Compound & Symmetry & Functional & Theoretical E$_{g}$ in the Hubbard-I limit (zero or 4f-level-limited) [eV] \\
\hline
Ce2Mo3O12 & C2/c & PBEsol with Hubbard-I f levels & 3.2 \\